With r2SCAN, we obtain for Fe3NTi (P4/mmm) a crystallographic density Dx of 6.77 g cm⁻³, a cohesive energy Ec of 5.33 eV per atom and a DOS at the Fermi level of 0.452 per eV per atom.